Calculations on an Al atom (bonded to 3 N at 1.81 to 1.82 Å; 2.4 Å from the defect's centre; 0.8 Å into the Al0.25Ga0.75N from the interface at the N face (000-1) of GaN) at an N vacancy (charge +3; 1.6 Å into the Al0.25Ga0.75N from the interface at the N face (000-1) of GaN) in a stack of pseudomorphic Al0.25Ga0.75N on GaN(0001) with HSE06 ΔSCF (remark: atoms' shifts narrowly missed their lab check; one small model of the interface; the alloy is an ordered stand-in; the frozen core made Al's shifts 12% off in test molecules) yield an Al 2p core-level shift relative to the mean binding energy inside defect-free Al0.25Ga0.75N of 1.81 eV.